First-principles data

rhombohedral Ga<sub>6</sub>PtRhBa<sub>2</sub> (R-3m) by DFT-r2SCAN => interband ε2 (3 eV) 13, interband ε2 (5 eV) 5.9
orthorhombic Au<sub>2</sub>V<sub>3</sub>Ti<sub>3</sub> (Pmm2) by DFT-r2SCAN => log moment slope with log volume 3.76, hydrostatic bulk modulus 144 GPa
tetragonal Ra<sub>2</sub>TeSe<sub>2</sub> (I4/mmm) by r²SCAN with spin–orbit coupling => valence spin splitting 0.00 meV, valence spin splitting coefficient α 0.00 eV Å, conduction spin splitting 0.00 meV, conduction spin splitting coefficient α 0.00 eV Å
hexagonal Ni<sub>3</sub>Sc<sub>2</sub>Si (P6<sub>3</sub>/mmc) by DFT-r2SCAN => mean Bader basin volume (Sc) 10.5 Å³, mean Bader basin volume (Ni) 14.9 Å³, mean Bader basin volume (Si) 15.9 Å³
orthorhombic CsNO<sub>3</sub> (Pmmn) by DFT-HSE06 => theoretical band gap 5.2 eV
Mn(IO3)2 (P21) by DFT-r2SCAN => elastic constant (C46) 0.2 GPa
hexagonal TbO<sub>3</sub>H<sub>3</sub> by DFT-r2SCAN => bulk over shear modulus 2.42, longitudinal sound speed 4.77 km/s, transverse sound speed 2.47 km/s, mean sound speed 2.76 km/s, Debye temperature 400 K, minimum lattice thermal conductivity 1.3 W/(m K)
triclinic FeSr<sub>2</sub>TeO<sub>6</sub> (P-1) by r²SCAN+U shifted to the HSE06 gap => theoretical onset above band gap 1.38 eV, onset of direct absorption at 10 per μm 4.55 eV, direct absorption at 589 nm 0.00 per μm, efficiency of an ideal solar cell 0.5 μm thick by direct absorption 3.2 %
monoclinic VNb<sub>3</sub>Ta (C2/m) by DFT-r2SCAN => nearest neighbours (Nb–V) 2.75 Å, nearest neighbours (Ta–Nb) 2.79 Å
Y2MgPt3Ge4 (P-4m2) by DFT-r2SCAN => electrons per atom (filled shells, Ge 4p) 3.1, band centre from the Fermi level (filled shells, Ge 4p) -3.63 eV
La2NiGeO6 (C2/m) by r²SCAN+U => mean spins with what they induce (Ni) 2 μB
C12H14N2O4SZn (P-1) by r²SCAN+rVV10 => field gradient Vzz (Zn) -3.05 ×10²¹ V/m², field gradient's asymmetry (Zn) 0.39, quadrupole coupling size (Zn) 8.99 MHz, highest NQR line (Zn) 2.62 MHz, field gradient Vzz (S) -21.1 ×10²¹ V/m², field gradient's asymmetry (S) 0.02